DFT results

Calculations on P substituting for Se (site 4 of 5) in a sheet of Sn3SSe5 (1 in 15) with HSE06 (remark: doubtful) yield a total magnetic moment per cell of 1 Bohr magnetons.
Calculations on a 2D slab of 1T-PtSe2 (2-layer-thick film) with PBE+D3(BJ) yield a mean nearest-neighbor separation of 2.518 Å, a thickness excluding van der Waals radii of 7.607 Å and a mean interlayer d-spacing of 4.976 Å.
With PBEsol, we obtain for a neutral Vac_{Ti} center (site 2 of 2) in HfO8Ti2W (#35) (24-atom supercell, referenced to the pure elements) a formation energy of 3.65 eV.
With AM05, we obtain for B2NP (#156) a calculated energy band gap of 0.00 eV.
With HSE06, we obtain for a neutral Se_{Sn} center in a sheet of SSeSn (36-atom simulation cell, biaxially strained in-plane by +2.4%) (remark: doubtful) a CBM depth below vacuum of 4.90 eV.
With PBE+D3, we obtain for an ordered Ga0.6Al0.4As(010) slab (#8) (slab thickness = 8.1 Å) an E_vac − E_VBM of 5.02 eV.
Calculations on a Ge_{Ga} center (site 1 of 2) in ordered In0.5Ga0.5Se0.75Te0.25 (#156) (x_Ge = 12.5%) with PBE+D3(BJ) yield a lattice parameter a of 3.991 Å, a c of 16.53 Å, an average nearest-neighbor distance at the 4-coordinate dopant site of 2.633 Å and a volumetric strain based on volume per atom of 0.801 %.
With PBEsol, we obtain for the (001) face of milotaite (PdSbSe) (slab thickness = 6.3 Å) an E_vac − E_VBM of 4.81 eV.
With PET-OMat-S+D3(BJ) (machine-learned potential), we obtain for ordered W0.75Mo0.25Se1.5Te0.5 (#6) a bulk modulus K of 52 GPa.
With MACE-MPA-0 (machine-learned potential), we obtain for AlBGa2NP3 (#6) a GH of 39.25 GPa, a VRH-averaged elastic modulus E of 100.2 GPa, a maximum zone-centre phonon frequency ω_max of the modelled cell of 466.0 cm-1, an alloy formation enthalpy from the Amm2 parent compounds Ga3BNP3 and Al3BNP3 of 13.30 meV per atom, a Poisson's ratio (Hill) of 0.277 and a HV (empirical estimate) of 5.927 GPa.
Calculations on HfMoN2 (#187) with PET-OMat-S (machine-learned potential) (remark: without LO-TO splitting) yield an ω_max(Γ) of 580 cm-1.
With LAK, we obtain for Be2Mg2ZnO5 (Imm2) a calculated energy band gap of 3.93 eV.
With PBE0@PBE, we obtain for HfO4Sn (#14) a calculated energy band gap of 4.85 eV.
Calculations on ordered MgSn0.5Ge2.5O4 (#6) with PBEsol yield a ΔHf of -1.53 eV atom⁻¹.
Calculations on a 2D slab of PdS3Se3Ta2 with PBE yield a ΔHf of -0.76 eV atom⁻¹.
Calculations on In4Sb3As (P-43m) with PET-OMAD-S (machine-learned potential) yield a shear sound speed (polycrystalline) of 1.909 km/s and a ΘD (elastic) of 198.0 K.
With PBE, we obtain for an AuCuSn2(11-20) slab (#164) (slab thickness = 6.5 Å) an electron work function of 4.32 eV.
Calculations on a LaOS(110) slab (#64) (slab thickness = 13.4 Å) with PBEsol yield a surface energy per unit area of 0.96 J/m^2.
Calculations on a neutral Vac_{Sb} center (next to 1 Al and 3 In) in AlGaInSb3 (#156) (24 atoms/cell) with LDA (remark: doubtful) yield a total magnetic moment per cell of 0.065 Bohr magnetons and a maximum spin magnetic moment on a single atom of 0.004 Bohr magnetons.
With PBEsol, we obtain for a sheet of Al2Ga4Se5S (remark: doubtful) a CBM depth below vacuum of 3.77 eV.
With PBEsol, we obtain for Al substituting for Ge (site 2 of 4) in Ge4Si3C (R3m) (1 in 16) an electronic density of states near the Fermi level (within about 0.4 eV) of 0.123 states/eV per atom.
Calculations on CGe2N4O2Si (#1) with PBE yield a calculated energy band gap of 3.49 eV.
Calculations on a Sb_{Ir} center in IrO4Ru (#113) (1-in-4 replacement) with r2SCAN yield a lattice parameter a of 4.521 Å, a c of 6.304 Å, an average nearest-neighbor distance at the 6-coordinate dopant site of 1.996 Å and a volumetric strain based on volume per atom of 1.385 %.
With PET-MAD-S 1.6 (machine-learned potential), we obtain for a neutral Zr_{i} center in Te2Zr (#164) ((0001) biaxial strain ε = -0.75%, 27-atom cell, Zr-rich limit) (remark: doubtful: it includes the strain energy of another functional's geometry) a formation energy of -0.70 eV.